[r2SCAN] VRh3Ga2 in P4/mmm: Ga 4p PDOS per atom integrated over occupied states = 2.1, EF-referenced center of mass of the occupied Ga 4p partial DOS = -4.64 eV
[r2SCAN+U] LiCdPuO5 in C2/c: total magnetic moment per atom = 0.0 μB/atom
[r2SCAN] La2AgAl4Si3 in P-4m2: interband imaginary permittivity ε″ at 3 eV = 18, interband imaginary permittivity ε″ at 5 eV = 7.2
[HSE06] Sr4EuCl10 in I4/mmm: theoretical direct gap Eg^dir = 3.92 eV
[r2SCAN+rVV10] Hg2Cr2TaS6 in C2/m: total magnetic moment per atom = 0.0 μB/atom
[r2SCAN] La6Sn2CN in Fm-3m: principal EFG component Vzz at the La site = -31.9 ×10²¹ V/m², La-site field-gradient asymmetry parameter = 0.00, magnitude of e²qQ/h at the La site = 159 MHz, highest La NQR frequency = 34.1 MHz, principal EFG component Vzz at the Sn site = 0.00 ×10²¹ V/m², principal EFG component Vzz at the C site = 0.00 ×10²¹ V/m²
[r2SCAN] K4W2O6S2·3H2O in C2/c: electron effective mass for density of states calculations = 5.7 mₑ, electron effective density of states (Nc) at 300 K = 3.5e+20 cm^-3, CB1–CB2 separation = 0.00 eV, hole effective mass mh* = 21 mₑ, effective hole mass for density of states calculations = 15 mₑ, NV (300 K) = 1.5e+21 cm^-3
[r2SCAN] Dy3InC in Pm-3m: K0 = 85 GPa